At the DFT-HSE06 level, BiAlSe (P21/m) shows a computed direct gap Eg^dir of 1.13 eV, a bandgap calculated with spin–orbit coupling (SOC) of 0.42 eV and a computed spin-orbit-corrected direct band-gap energy of 0.54 eV. At the DFT-r2SCAN level, LaGa4 (Imma) shows a Re(ε) at 633 nm of -19 and a dielectric loss factor ε″ at 633 nm wavelength of 30. At the r2SCAN+rVV10 level, C16H12F3NO2 (P-1) shows a ΔHf of -0.23 eV atom⁻¹. According to DFT-r2SCAN, Sr2MgZn3 (Imm2) has a compression modulus of 34 GPa. At the DFT-HSE06 level, CsCa2Cr2H11 (I4/mmm) shows a computed direct gap Eg^dir of 4.50 eV. At the DFT-r2SCAN level, Zr2TiIr3 (Immm) shows a Drude plasma energy ħΩ_p of 3.79 eV, an RMS Fermi velocity of 5.53 ×10⁵ m/s, a ρ·λ of 19.5 ×10⁻¹⁶ Ω m², an ωp,min of 2.55 eV, a maximum plasma frequency of 4.45 eV and a ρ0λ along the best axis of 14.7 ×10⁻¹⁶ Ω m². According to DFT-r2SCAN, Li6MnSe4 (P63mc) has a minimum manganese–selenium bond distance d_min of 2.48 Å and a minimum lithium–selenium bond distance d_min of 2.54 Å. According to DFT-r2SCAN, Mn3FeRh12 (P4/mmm) has a site-resolved magnetic moment (Fe) of 3.33 μB.